Calculated properties

TaMoCN in No. 25 by DFT-PBEsol -> mean density of states in a window of roughly ±0.2 eV centred on EF 0.111 states/eV per atom, G_Hill 255.5 GPa, VRH Young's modulus 621.0 GPa, Drude plasma energy ħω_p averaged over directions 2.195 eV, Poisson's ratio (Voigt–Reuss–Hill average) 0.215, vL (polycrystal) 7.640 km/s
Cd3ZnSe3Te in No. 8, +1.5% uniaxial strain along [100], other dimensions held by Stillinger-Weber (force field) -> E_strain 1.840 meV/atom, uniaxial stress σ (positive in tension) 1.390 GPa
cadmoselite (cadmium selenide), -2% biaxial strain in the (10-10) plane by mBEEF -> E_strain 6.181 meV/atom, average in-plane normal stress (+ tensile, − compressive) -1.505 GPa
lithium zinc nitride in No. 216 by DFT-PBEsol (remark: without LO-TO splitting) -> highest optical phonon frequency at Γ 480 cm⁻¹
CuZn2WAs4 in No. 121 by DFT-r2SCAN (remark: without LO-TO splitting) -> highest optical phonon frequency at Γ 267 cm⁻¹
Sc2IrCu in Immm by DFT-r2SCAN -> volume per atom 16.7 Å^3/atom
ZrIr2Zn in No. 123 by vdW-DF2 -> mean density of states in a window of roughly ±0.2 eV centred on EF 0.254 states/eV per atom
ZnPdCu2 in P4/mmm by DFT-HSE06 -> volume per atom 13.1 Å^3/atom
Li3PTe4 in No. 121 by DFT-r2SCAN -> lowest ω_opt(Γ) (< 0 if imaginary) 30.66 cm⁻¹, mean high-frequency relative permittivity 6.395, n_avg (long-wavelength limit, mean over directions) 2.529
InGaAl4P2Bi4 in No. 8 by HISS+SOC -> theoretical minimum vertical band gap 0.307 eV, directional harmonic mean hole mass ⟨1/mh*⟩⁻¹ 0.054 mₑ
Sr2ZnO2Br2 in No. 12, +1% biaxial strain in the (100) plane by DFT-PBEsol -> volume per atom 21.6 Å^3/atom
VAu in No. 129 by DFT-r2SCAN (remark: doubtful) -> bulk modulus B0 176 GPa
CaMgVI6 in No. 149, +2% biaxial strain in the (0001) plane by r2SCAN+rVV10 -> theoretical energy gap 2.32 eV
aluminum antimonate in No. 63 by G0W0+BSE -> Eb^exc of the direct-exciton ground state 0.532 eV, RI at 589 nm (incl. excitons) 1.885
LuCu2In in No. 225, on the lattice of LuAu2In by DFT-PBEsol -> bulk resistivity at room temperature 27.0 uOhm cm
Ba2Sr2Cd4Si3Ge in No. 107 by r2SCAN+SOC -> volume per atom 27.3 Å^3/atom
ScBi3S6 in No. 148 by evGW@r2SCAN -> theoretical energy gap 2.51 eV
Ag4InBi3Sb4 in No. 6 by optB88-vdW -> formation enthalpy 0.14 eV/atom
Cu3AgIn in No. 8, at 10 GPa by vdW-DF3-opt1 -> volume per atom 13.4 Å^3/atom
Cs2MnCl5Br in I4mm by MACE-MPA-0 (machine-learned potential) -> C44 4.61 GPa, Poisson's ratio (Voigt–Reuss–Hill average) 0.183, vL (polycrystal) 2.019 km/s, transverse elastic wave velocity in the polycrystal 1.258 km/s, Debye temperature from elastic constants 127.5 K
ordered AlP0.6As0.4 in No. 44, at 1 GPa by DFT-PBEsol -> theoretical energy gap 1.29 eV
LiAl2NbO6 in R3 by SevenNet-0+D3(BJ) (machine-learned potential) -> C44 70.13 GPa, Poisson's ratio (Voigt–Reuss–Hill average) 0.289, vL (polycrystal) 7.517 km/s, transverse elastic wave velocity in the polycrystal 4.096 km/s, Debye temperature from elastic constants 641.9 K
In2GeO in No. 122 by SCAN (remark: doubtful: it includes the strain energy of another functional's geometry) -> formation enthalpy -0.56 eV/atom
germanium phosphide in No. 107, on the lattice of SnP by OFR2 -> mean density of states in a window of roughly ±0.2 eV centred on EF 0.302 states/eV per atom, average vF 11.26 10⁵ m/s